Within HSE06 ΔSCF on r2SCAN geometries, an In atom (with a share of the trapped electrons; neighbours O at 2.09, 2.10 and 2.18 Å; nearest metal In at 2.81 Å; 2.47 Å from the defect) at an O vacancy holding one H (charge -1; as H on metal; the missing O was bonded to 3 In and 1 Zn; nearest metals Zn at 2.1 Å, In at 2.3 Å, In at 2.5 Å, In at 2.5 Å and In at 2.8 Å) in amorphous InGaZnO4 of low density (5.53 g/cm³) (remark: not checked against measurements; a learned potential made the glass; it may ionize in a larger cell; metals trap two of the electrons, and in HSE06 such forms are almost never as stable as charge +1; without the cell's charged background, about 0.2 eV higher per unit of positive charge) is found to have an In 3d core-level shift (CLS) from the mean In binding energy in the pristine film of -0.60 eV.

Within LAK ΔSCF on r2SCAN geometries, an In atom (with a share of the trapped electrons; neighbours O at 2.17, 2.28, 2.29 and 2.44 Å; H at 2.02 Å; nearest metal In at 2.80 Å; 2.02 Å from the defect) at an O vacancy with one H 3.6 Å away (charge -1; as H on metal; the missing O was bonded to 2 In and 2 Zn; the metals nearest to the vacant site are In at 1.8 Å, In at 2.1 Å, Zn at 2.3 Å, Zn at 2.4 Å and In at 3.5 Å) in amorphous indium gallium zinc oxide with an atomic ratio of In:Ga:Zn = 1:1:4 (remark: not checked against measurements; a learned potential made the glass; it may ionize in a larger cell; metals trap two of the electrons, and in HSE06 such forms are almost never as stable as charge +1; without the cell's charged background, about 0.2 eV higher per unit of positive charge) is found to have an In 3d core-level shift (CLS) from the mean In binding energy in the pristine film of -0.68 eV.

Within r2SCAN ΔSCF, an In atom (with a share of the trapped electrons; neighbours O at 2.18, 2.21, 2.25 and 2.56 Å; nearest metal In at 3.06 Å; 3.71 Å from the defect) at interstitial H (charge -1; as a hydroxyl; nearest metals Ga at 2.4 Å, In at 2.8 Å, Ga at 2.9 Å, Ga at 3.1 Å and Ga at 3.4 Å) in amorphous InGaO_x (In/Ga = 1/2) (remark: not checked against measurements; a learned potential made the glass; metals trap two of the electrons, and in HSE06 such forms are almost never as stable as charge +1; without the cell's charged background, about 0.2 eV higher per unit of positive charge) is found to have an In 3d core-level shift (CLS) from the mean In binding energy in the pristine film of -0.45 eV.

Within r2SCAN ΔSCF, an In atom (neighbours O at 2.03, 2.09, 2.11, 2.21 and 2.28 Å; nearest metal Zn at 2.92 Å) in amorphous InZnO_x (In/Zn = 1/2) (pristine structure from quench run 4) (remark: not checked against measurements; a learned potential made the glass) is found to have an In 3d core-level shift (CLS) from the mean In binding energy in the pristine film of -0.04 eV.

Within r2SCAN ΔSCF on HSE06 geometries, an In atom (bonded to 5 O at 2.03 to 2.26 Å; 3.2 Å from the defect's centre; 0.2 Å into the amorphous InGaZnO4 from the interface) at an O vacancy (charge +2; 1.9 Å into the amorphous HfO2 from the interface) in a stack of all-amorphous HfO2-on-InGaZnO4 stack (remark: atoms' shifts narrowly missed their lab check; one small model of the interface; includes a wider rearrangement of the stack; atoms move off their sites; the defect has rebonded away from its first site) is found to have an In 3d core-level shift relative to the same atom in the defect-free structure of 0.12 eV.

An In atom (neighbours O at 2.04, 2.09, 2.15 and 2.16 Å; H at 1.86 Å; nearest metal Ga at 3.15 Å; 1.86 Å from the defect) at interstitial H (charge -1; as H on metal; nearest metals In at 1.9 Å, In at 2.0 Å, In at 2.7 Å, In at 2.9 Å and In at 3.5 Å) in amorphous In-Ga-Zn oxide (In:Ga:Zn = 4:1:1) was studied in LAK ΔSCF on r2SCAN geometries (remark: not checked against measurements; a learned potential made the glass; usually not the lowest form at this charge; without the cell's charged background, about 0.2 eV higher per unit of positive charge), where its In 3d core-level shift (CLS) from the mean In binding energy in the pristine film equals -0.12 eV.

Within r2SCAN ΔSCF, an In atom (neighbours O at 2.04, 2.09, 2.18, 2.19 and 2.33 Å; nearest metal Zn at 3.15 Å; 2.38 Å from the defect) at an O vacancy (charge +2; the missing O was bonded to 1 In, 1 Ga and 1 Zn; nearest metals Zn at 2.2 Å, In at 2.4 Å, Ga at 2.7 Å, Ga at 3.2 Å and Ga at 3.8 Å) in amorphous In-Ga-Zn oxide (In:Ga:Zn = 1:4:1) (remark: not checked against measurements; a learned potential made the glass; without the cell's charged background, about 0.2 eV higher per unit of positive charge) is found to have an In 3d core-level shift (CLS) from the mean In binding energy in the pristine film of 0.70 eV.

Within r2SCAN ΔSCF, an In atom (with a share of the trapped electrons; neighbours O at 2.14, 2.22, 2.27 and 2.36 Å; nearest metal In at 2.84 Å; 1.84 Å from the defect) at an O vacancy holding one H (charge -1; as H on metal; the missing O was bonded to 2 In and 1 Ga; nearest metals In at 1.8 Å, In at 1.8 Å, Ga at 2.1 Å, In at 3.1 Å and Ga at 3.2 Å) in amorphous indium gallium zinc oxide with an atomic ratio of In:Ga:Zn = 4:2:3 (remark: not checked against measurements; a learned potential made the glass; it may ionize in a larger cell; metals trap two of the electrons, and in HSE06 such forms are almost never as stable as charge +1; without the cell's charged background, about 0.2 eV higher per unit of positive charge) is found to have an In 3d core-level shift (CLS) from the mean In binding energy in the pristine film of -0.16 eV.

The metal atom (of those within 4 Å) whose 1s level changes most at interstitial H (charge +1) in amorphous indium gallium zinc oxide with an atomic ratio of In:Ga:Zn = 3:1:2 was studied in LAK ΔSCF on r2SCAN geometries (remark: not checked against measurements; a learned potential made the glass; without the cell's charged background, about 0.2 eV higher per unit of positive charge; some sites aren't minima in HSE06; some sites include a lasting rearrangement of the glass), where its lowest shift in In 3d core-electron binding energy (ΔCEBE) among 11 indium sites, measured from the indium mean in the defect-free film equals -0.36 eV, its maximum ΔEB(In 3d) over 11 In-occupied sites, referenced to the mean for In in the defect-free film equals 0.61 eV and its In 3d BE shift vs. the defect-free film's In mean (average of the 5 sites with 5 O as bonded neighbors) equals 0.18 eV.

Within LAK ΔSCF on r2SCAN geometries, an In atom (neighbours O at 2.14, 2.17, 2.25, 2.25 and 2.28 Å; H at 1.84 Å; nearest metal Ga at 3.02 Å; 1.84 Å from the defect) at an O vacancy holding two H (charge +2; as one H on metal and a hydroxyl; the missing O was bonded to 4 In; nearest metals In at 2.1 Å, In at 2.5 Å, In at 2.6 Å, In at 3.1 Å and In at 3.7 Å) in amorphous indium gallium zinc oxide with an atomic ratio of In:Ga:Zn = 3:1:1 (remark: not checked against measurements; a learned potential made the glass; without the cell's charged background, about 0.2 eV higher per unit of positive charge) is found to have an In 3d core-level shift (CLS) from the mean In binding energy in the pristine film of -0.04 eV.

An In atom (bonded to 5 O at 2.04 to 2.43 Å; 3.5 Å from the defect's centre; 0.5 Å into the amorphous InGaZnO4 from the interface) at an O vacancy with added S (charge +6; 0.9 Å into the amorphous InGaZnO4 from the interface) in a stack of all-amorphous Al2O3-on-InGaZnO4 stack was studied in HSE06 ΔSCF (remark: atoms' shifts narrowly missed their lab check; one small model of the interface; includes a wider rearrangement of the stack; an unsure alignment; atoms move off their sites), where its indium 3d binding energy minus its average over the interior of the amorphous InGaZnO4 lacking the defect equals 1.36 eV.

An In atom (neighbours O at 1.98, 2.05 and 2.06 Å; nearest metal Ga at 3.29 Å; 2.38 Å from the defect) at an O vacancy (charge +2; the missing O was bonded to 2 In and 2 Zn; nearest metals In at 2.4 Å, In at 2.4 Å, Zn at 2.6 Å, Zn at 3.4 Å and Zn at 3.5 Å) in amorphous indium gallium zinc oxide with an atomic ratio of In:Ga:Zn = 2:1:3 was studied in LAK ΔSCF on r2SCAN geometries (remark: not checked against measurements; a learned potential made the glass; without the cell's charged background, about 0.2 eV higher per unit of positive charge), where its In 3d core-level shift (CLS) from the mean In binding energy in the pristine film equals 1.20 eV.

Within HSE06 ΔSCF on r2SCAN geometries, an In atom (with a share of the trapped electrons; neighbours O at 2.18, 2.19 and 2.29 Å; H at 1.86 Å; nearest metal Ga at 2.76 Å; 1.4 Å from the defect) at an O vacancy with one H 2.5 Å away (charge -1; as H on metal; the missing O was bonded to 2 In and 1 Ga; the metals nearest to the vacant site are In at 1.4 Å, Ga at 1.6 Å, In at 2.2 Å, In at 3.2 Å and In at 3.5 Å) in amorphous indium gallium zinc oxide with an atomic ratio of In:Ga:Zn = 10:1:1 (remark: not checked against measurements; a learned potential made the glass; metals trap two of the electrons, and in HSE06 such forms are almost never as stable as charge +1; without the cell's charged background, about 0.2 eV higher per unit of positive charge) is found to have an In 3d core-level shift (CLS) from the mean In binding energy in the pristine film of 0.08 eV.

Within r2SCAN ΔSCF, an In atom (neighbours O at 2.07, 2.15, 2.15, 2.17, 2.20 and 2.23 Å; nearest metal Zn at 2.86 Å) in amorphous indium gallium zinc oxide with an atomic ratio of In:Ga:Zn = 2:1:1 (pristine structure from quench run 8) (remark: not checked against measurements; a learned potential made the glass) is found to have an In 3d core-level shift (CLS) from the mean In binding energy in the pristine film of -0.61 eV.

An In atom (with a share of the trapped electrons; neighbours O at 2.07, 2.16, 2.23 and 2.24 Å; nearest metal In at 2.91 Å; 1.88 Å from the defect) at an O vacancy with one H 2.5 Å away (charge -1; as H on metal; the missing O was bonded to 4 In; the metals nearest to the vacant site are In at 1.6 Å, In at 1.9 Å, In at 2.4 Å, In at 2.6 Å and Zn at 3.6 Å) in amorphous InZnO_x (In/Zn = 2/1) was studied in LAK ΔSCF on r2SCAN geometries (remark: not checked against measurements; a learned potential made the glass; it may ionize in a larger cell; metals trap two of the electrons, and in HSE06 such forms are almost never as stable as charge +1; without the cell's charged background, about 0.2 eV higher per unit of positive charge), where its In 3d core-level shift (CLS) from the mean In binding energy in the pristine film equals -0.37 eV.

An In atom (neighbours O at 2.09, 2.19, 2.21, 2.22 and 2.29 Å; H at 1.87 Å; nearest metal In at 3.02 Å; 1.87 Å from the defect) at an O vacancy with one H 2.6 Å away (charge -1; as H on metal; the missing O was bonded to 4 In; the metals nearest to the vacant site are In at 1.8 Å, In at 2.1 Å, In at 2.3 Å, In at 3.0 Å and In at 3.9 Å) in amorphous In2O3 was studied in LAK ΔSCF on r2SCAN geometries (remark: not checked against measurements; a learned potential made the glass; it may ionize in a larger cell; metals trap two of the electrons, and in HSE06 such forms are almost never as stable as charge +1; without the cell's charged background, about 0.2 eV higher per unit of positive charge), where its In 3d core-level shift (CLS) from the mean In binding energy in the pristine film equals -0.27 eV.

Within HSE06 ΔSCF on r2SCAN geometries, the nearest metal to an H on metal at an O vacancy holding two H (charge 0) in amorphous InZnO_x (In/Zn = 5/1) (remark: not checked against measurements; a learned potential made the glass; some sites aren't minima in HSE06; some sites include a lasting rearrangement of the glass) is found to have a mean shift in In 3d core-electron binding energy (ΔCEBE) across 12 sites where the atom is indium, measured from that element's average in the defect-free film of 0.15 eV, a lowest shift in In 3d core-electron binding energy (ΔCEBE) among 12 indium sites, measured from the indium mean in the defect-free film of -0.07 eV, a maximum ΔEB(In 3d) over 12 In-occupied sites, referenced to the mean for In in the defect-free film of 0.46 eV, a 1σ width of the In 3d core-level shift (CLS) distribution for the 12 sites where that species is In of 0.16 eV, a mean In 3d binding-energy shift of the 6 sites coordinated by 4 O and 1 H, referenced to the mean for In in the defect-free film of 0.20 eV and a mean In 3d binding-energy shift of the 3 sites coordinated by 5 O and 1 H, referenced to the mean for In in the defect-free film of 0.06 eV.

An In atom (neighbours O at 2.05, 2.11, 2.14, 2.22 and 2.23 Å; nearest metal In at 3.22 Å; 2.34 Å from the defect) at an O vacancy (charge +2; the missing O was bonded to 4 In; nearest metals In at 2.2 Å, In at 2.3 Å, In at 2.3 Å, In at 2.5 Å and In at 3.6 Å) in amorphous In-Ga oxide (In:Ga = 2:1) was studied in HSE06 ΔSCF on r2SCAN geometries (remark: not checked against measurements; a learned potential made the glass; without the cell's charged background, about 0.2 eV higher per unit of positive charge), where its In 3d core-level shift (CLS) from the mean In binding energy in the pristine film equals 0.39 eV.

Within r2SCAN ΔSCF, the nearest metal to an H on metal at interstitial H (charge -1) in amorphous InZnO_x (In/Zn = 1/1) (remark: not checked against measurements; a learned potential made the glass; without the cell's charged background, about 0.2 eV higher per unit of positive charge; some sites aren't minima in HSE06; some sites include a lasting rearrangement of the glass; most sites probably have a lower form) is found to have a mean shift in In 3d core-electron binding energy (ΔCEBE) across 11 sites where the atom is indium, measured from that element's average in the defect-free film of -0.14 eV, a lowest shift in In 3d core-electron binding energy (ΔCEBE) among 11 indium sites, measured from the indium mean in the defect-free film of -0.43 eV, a maximum ΔEB(In 3d) over 11 In-occupied sites, referenced to the mean for In in the defect-free film of 0.41 eV, a mean In 3d binding-energy shift of the 5 sites coordinated by 4 O and 1 H, referenced to the mean for In in the defect-free film of -0.16 eV and a mean In 3d binding-energy shift of the 5 sites coordinated by 5 O and 1 H, referenced to the mean for In in the defect-free film of -0.23 eV.

Within r2SCAN ΔSCF, H in an interstitial position complexed with Se incorporated on the P sublattice in InP (charge 0, atom: In with 1 H at 1.90 Å, 3 P at 2.54 Å and 1 Se at 3.13 Å, 1.9 Å from the defect) (remark: such values missed their lab check, which had only other elements; one k-point can split like atoms by about 0.3 eV) is found to have an In 3d core-electron binding energy shift (ΔCEBE) relative to the pristine lattice of -0.30 eV, an In 3d BE shift due to initial-state effects, relative to the perfect lattice of -0.31 eV and a final-state term of the In 3d CLS (referenced to the defect-free bulk) of 0.01 eV.

Within HSE06 ΔSCF on r2SCAN geometries, B on Ga's site next to In on Ga's site in wurtzite GaN (space group P63mc) (charge 0, atom: In with 4 N at 2.10 to 2.14 Å, part of the defect) (remark: such values missed their lab check, which had only other elements) is found to have an In 3d core-level binding energy shift relative to substitutional In on the Ga site in charge state 0 of 0.06 eV.

An In atom (with a share of the trapped electrons; neighbours O at 2.12, 2.20, 2.21 and 2.34 Å; nearest metal Ga at 2.69 Å; 4.77 Å from the defect) at interstitial H (charge -1; as a hydroxyl; nearest metals Ga at 2.3 Å, In at 2.5 Å, Ga at 2.5 Å, In at 2.6 Å and In at 2.9 Å) in amorphous indium gallium zinc oxide with an atomic ratio of In:Ga:Zn = 3:2:1 was studied in LAK ΔSCF on r2SCAN geometries (remark: not checked against measurements; a learned potential made the glass; metals trap two of the electrons, and in HSE06 such forms are almost never as stable as charge +1; includes a lasting rearrangement of the glass; without the cell's charged background, about 0.2 eV higher per unit of positive charge), where its In 3d core-level shift (CLS) from the mean In binding energy in the pristine film equals -0.08 eV.

Within r2SCAN ΔSCF, an In atom (with a share of the trapped electrons; neighbours O at 2.19, 2.20, 2.40 and 2.43 Å; nearest metal Zn at 2.85 Å; 1.94 Å from the defect) at an O vacancy (charge 0; the missing O was bonded to 1 In and 3 Zn; nearest metals Zn at 1.5 Å, In at 1.9 Å, Zn at 2.3 Å, Zn at 2.5 Å and Zn at 3.7 Å) in amorphous indium gallium zinc oxide with an atomic ratio of In:Ga:Zn = 2:1:2 (remark: not checked against measurements; a learned potential made the glass) is found to have an In 3d core-level shift (CLS) from the mean In binding energy in the pristine film of -0.13 eV.

Within LAK ΔSCF on r2SCAN geometries, an In atom (with a share of the trapped electrons; neighbours O at 2.13, 2.16, 2.22 and 2.23 Å; nearest metal Ga at 2.68 Å; 1.6 Å from the defect) at an O vacancy (charge 0; the missing O was bonded to 2 In and 1 Ga; nearest metals In at 1.6 Å, Ga at 1.6 Å, In at 2.3 Å, In at 3.2 Å and Ga at 3.5 Å) in amorphous In-Ga oxide (In:Ga = 3:1) (remark: not checked against measurements; a learned potential made the glass) is found to have an In 3d core-level shift (CLS) from the mean In binding energy in the pristine film of 0.17 eV.